## zinc-blende GaAs, Vac_As–Ga_As complex, charge +2, spin 1/2, about Cs symmetry, nucleus: As with 4 Ga at 2.44 to 2.47 Å, 3.99 Å from the atom with the most spin, mean of 2 alike
r2SCAN on HSE06 geometries results
remark: probably depends on the cell's size; the isotropic part lacks core polarization; in a test radical the isotropic part was over 25% off the all-electron value
⁷⁵As isotropic hfcc: 52.4 MHz
⁷⁵As anisotropic hyperfine constant b (A∥ = a + 2b): 26.2 MHz